First-principles data

[MACE-MPA-0 (machine-learned potential)] SnIr3O8 in Immm: modulus of rigidity (Hill average) = 79.04 GPa, Young's modulus (Voigt–Reuss–Hill average) = 211.6 GPa, Voigt-Reuss-Hill Poisson ratio ν_VRH = 0.339, longitudinal acoustic velocity (polycrystalline average) = 5.725 km s⁻¹, shear sound speed (polycrystalline) = 2.828 km s⁻¹, Debye temperature from elastic constants = 418.4 K
[r2SCAN meta-GGA] BaSn2O3 in C2/c, under an applied pressure of 2 GPa: volume = 20 Å³ per atom